Computed values

Task: estimate the r2SCAN result for SrMnGe2 (P21/m).
Answer: average QTAIM atomic volume of Sr 19.6 Å³, average QTAIM atomic volume of Mn 15.6 Å³ and average QTAIM atomic volume of Ge 27.1 Å³

Q: What does r2SCAN give for URu3B2 (P6/mmm)?
A: The unsigned on-site spin magnetic moment (U, w/ SOC) is 1.39 μB, the unsigned on-site spin magnetic moment (Ru, w/ SOC) is 0.15 μB and the total ms (with SOC) is 1.14 μB per formula unit.

Q: What does r2SCAN shifted to the HSE06 gap give for Mo2O3(PO4)2 (Pnma)?
A: The energy at which direct absorption first reaches 1 per micrometre is 3.19 eV, the calculated E_onset − Eg is 0.11 eV, the energy at which direct absorption first reaches 10 per micrometre is 3.39 eV, the α_direct at λ = 589 nm is 0.00 per μm and the ideal PCE at 0.5 μm absorber thickness (direct transitions only) is 2.7 %.

Task: estimate the r2SCAN+rVV10 result for Na5I4Br (I4/mmm).
Answer: n-type DOS effective mass 0.30 m0, effective density of states for electrons at T = 300 K 4.1e+18 cm⁻³, energy separation to the next conduction band 0.88 eV, effective hole mass 2.3 m0, hole DOS effective mass 4.8 m0 and Nv at 300 K 2.6e+20 cm⁻³

Task: estimate the r2SCAN result for Ba6ZnRu2O12 (C2/m).
Answer: me* 13.00 m0

Task: estimate the r2SCAN result for Ba2Ag3AuIn4 (P-4m2).
Answer: principal component of the electric field gradient at the barium site 0.59 ×10²¹ V/m², Ba-site field-gradient asymmetry parameter 0.72, absolute value of eQV_zz/h at the barium nucleus 3.36 MHz and frequency of the uppermost Ba NQR line 1.82 MHz

Task: estimate the r2SCAN result for Sc3Ni6Ga2 (Im-3m).
Answer: absorptive part of the interband relative permittivity at 3 eV 9.5 and absorptive part of the interband relative permittivity at 5 eV 6.2

Q: What does r2SCAN give for K3Ca(AsO4)2 (C2/m)?
A: The n-type DOS effective mass is 3.6 m0, the effective density of states for electrons at T = 300 K is 1.7e+20 cm⁻³, the ΔE to next CB (same spin) is 3.93 eV, the energy of the opposite-spin conduction band minimum above the CBM is 3.44 eV, the effective hole mass is 3.7 m0 and the hole DOS effective mass is 4.0 m0.

Q: What does r2SCAN give for FeIr4 (I4/m)?
A: The N(EF) including spin-orbit coupling is 0.75 per eV per atom and the cohesive energy with SOC is 6.11 eV/atom.

Q: What does r2SCAN give for Hf5ZrZn6 (Immm)?
A: The absorptive part of the interband relative permittivity at 0.5 eV is 42, the absorptive part of the interband relative permittivity at 0.75 eV is 37, the absorptive part of the interband relative permittivity at 1 eV is 29, the absorptive part of the interband relative permittivity at 1.25 eV is 24, the absorptive part of the interband relative permittivity at 1.5 eV is 27 and the absorptive part of the interband relative permittivity at 2 eV is 27.

Q: What does r2SCAN + spin-orbit coupling give for PaSbH2 (R-3m)?
A: The valence-band spin splitting is 0.00 meV, the linear spin-splitting coefficient for holes is 0.00 eV Å, the energy separation of the spin-split conduction bands is 0.00 meV and the linear spin-splitting coefficient of the conduction band is 0.00 eV Å.

Q: What does r2SCAN give for Sr2AgAu3As4 (P-4m2)?
A: The occupation n_4d per Ag atom is 9.8, the normalized first moment of the occupied Ag 4d projected density of states about EF is -4.87 eV, the occupation n_5d per Au atom is 9.6, the normalized first moment of the occupied Au 5d projected density of states about EF is -5.00 eV, the occupation n_4s per As atom is 1.8 and the normalized first moment of the occupied As 4s projected density of states about EF is -11.10 eV.

Task: estimate the r2SCAN result for Ca7Sn3O2 (Cmmm).
Answer: position of the reflectivity dip 410 nm and reflectivity at the dip 28 %

Q: What does r2SCAN+U give for CoP4O12 (P-1)?
A: The 24 component of the elastic stiffness tensor in Voigt notation is 15.9 GPa, the 25 component of the elastic stiffness tensor in Voigt notation is -3.7 GPa, the 26 component of the elastic stiffness tensor in Voigt notation is -4.8 GPa, the 34 component of the elastic stiffness tensor in Voigt notation is -7.6 GPa, the 35 component of the elastic stiffness tensor in Voigt notation is -14.2 GPa and the 36 component of the elastic stiffness tensor in Voigt notation is 5.4 GPa.

Q: What does r2SCAN+rVV10 give for ZrBr2 (R3m)?
A: The electron eff. mass (ab plane) is 0.71 m0 and the effective mass of electrons along the crystallographic c axis is 0.65 m0.

Q: What does r2SCAN give for Ni2PdAl3 (P4/mmm)?
A: The absorption cross section per particle volume (C_abs/V) for a small sphere immersed in water, 400 to 700 nm is 22 μm²/μm³ and the absorption cross section per particle volume (C_abs/V) for a small sphere immersed in water, 700 to 1350 nm is 7.3 μm²/μm³.

Q: What does r2SCAN give for Li3PaHf2Se6 (C2/m)?
A: The magnetic moment is 0.00 μB per atom.

Q: What does r2SCAN+rVV10 give for TiTa2Te4Se2 (P3m1)?
A: The N(EF) including spin-orbit coupling is 0.56 per eV per atom.

Q: What does r2SCAN give for Ba2Pd4InSb3 (P-4m2)?
A: The absolute value of eQV_zz/h at the indium nucleus is 81.5 MHz and the frequency of the uppermost In NQR line is 13.6 MHz.

Q: What does r2SCAN+rVV10 give for Ti2MoTe6 (C2/m)?
A: The unsigned on-site spin magnetic moment (Mo, w/ SOC) is 1.61 μB.

Task: estimate the r2SCAN+U result for BaFeSi4O10 (P4/nmm).
Answer: principal component of the electric field gradient at the barium site 1.51 ×10²¹ V/m², Ba-site field-gradient asymmetry parameter 0.00, absolute value of eQV_zz/h at the barium nucleus 8.64 MHz, frequency of the uppermost Ba NQR line 4.32 MHz, principal component of the electric field gradient at the iron site 1.58 ×10²¹ V/m² and Fe-site field-gradient asymmetry parameter 0.00

Task: estimate the r2SCAN result for Rh2PtZn3 (P-3m1).
Answer: hyperbolic bandwidth 0.00 eV and mean interband ε″ (800–2500 nm) 17

Q: What does r2SCAN+rVV10 give for Tl4CeS4 (C2/m)?
A: The hole DOS effective mass is 2.5 m0, the Nv at 300 K is 1e+20 cm⁻³ and the energy spacing of the two uppermost valence bands is 0.00 eV.

Task: estimate the r2SCAN+rVV10 result for K2NaLiTe2 (Ibam).
Answer: heat of formation -1.22 eV/atom